Compound & Space group & Method & Cell volume per atom [Å³/atom] \\
\hline
Ti3Co2Si3 & Cmcm & r2SCAN meta-GGA & 13.4 \\